According to DFT (PBEsol), Sr4Mn4O11 [Amm2] has an average volume per atom of 12 Å^3/atom.